Cd4Hg4SSeTe6 [Pmm2]; AM05 (remark: doubtful: it includes the strain energy of another functional's geometry); energy of mixing from Cd8SSeTe6 and Hg8SSeTe6 in the Pmm2 structure 3.730 meV/atom
Cd2Hg6SSeTe6 [Pm, #6]; r2SCAN meta-GGA; energy of mixing from Cd8SSeTe6 and Hg8SSeTe6 in the Pmm2 structure 3.428 meV/atom